Calculated properties

PbHg₂S₂Se (space group C2, No. 5)
functional: r2SCAN+rVV10
me*: 0.39 mₑ

C₅H₄As₂O₃Se₂ (space group P-1, No. 2), at 2 GPa
functional: HSE06+D3
me*: 1.48 mₑ